Simulation summary

compound  symmetry  case  measured  theory  remark  result
Ca2ZnO3  Cmc21  -  -  DFT-HSE06  -  calculated band gap E_g 4.08 eV
SrCuAs  P63/mmc  -  -  DFT-r2SCAN  -  modulus of elasticity in shear 47 GPa; elastic modulus 112 GPa
SnS  Pca21  -  -  DD-RSH-CAM with spin-orbit coupling  -  calculated DD-RSH-CAM minimum direct gap minus fundamental gap 0.00 eV
Mg2RuBr6  R-3  -  -  r2SCAN+rVV10  -  formation energy -1.22 eV per atom
Cs4SnS4  P-43n  -  -  r2SCAN+rVV10  -  formation energy -1.29 eV per atom
LuAl3Te6  P-31c  (10-10) surface  -  r2SCAN+rVV10  may be polar  specific surface energy 0.38 J/m2
antiperovskite Sr3SnO  Pm-3m  -  density 4.78 g/cm³ (perovskite type)  r2SCAN+rVV10  -  mass density 4.92 g/cm^3; energy relative to competing phases -65 meV per atom; cohesive energy E_c 4.17 eV per atom; Fermi-level density of states 0.00 per eV per atom
Na2ZrCl6  P42/mnm  face: (0 0 1)  -  r2SCAN+rVV10  -  weighted surface energy of the Wulff shape 0.22 J/m2; area fraction of the dominant facet family in the Wulff shape 46 %; equilibrium morphology flatness 1; Wulff shape elongation 1.24; particle sphericity from the Wulff construction 0.92; E_f of a 5 nm nanoparticle -2.127 eV per atom
Ba3O2  I41md  -  -  r2SCAN+rVV10  -  bulk modulus B_0 20 GPa
Na3Ge3TaSi2O14(10-12)  P321  -  -  DFT-r2SCAN  -  specific surface energy 1.14 J/m2
Pd2PtB  C2/c  -  -  DFT-r2SCAN  -  mass density 13.03 g/cm^3; energy relative to competing phases -30 meV per atom; cohesive energy E_c 5.31 eV per atom; Fermi-level density of states 0.26 per eV per atom
Ac2BiO2  I4/mmm  -  -  DFT-r2SCAN  -  volume per atom 26.1 Å^3/atom
Li2Ta3N4  P63/mmc  -  -  DFT-r2SCAN  -  formation energy -1.15 eV per atom
CaAs  P-62m  -  -  DFT-HSE06  -  calculated band gap E_g 0.40 eV
LiLa2FeO6  R-3  -  -  r2SCAN+U  -  modulus of elasticity in shear 65 GPa; elastic modulus 168 GPa
SrNi7Si3  P4/nmm  -  -  DFT-r2SCAN  -  volume per atom 13.8 Å^3/atom